Task: estimate the MACE-MPA-0 (machine-learned potential) result for intermetallic Fe2Ni3 in I4/mmm, #139 (remark: without LO-TO splitting).
Answer: highest Γ-point phonon frequency 249 1/cm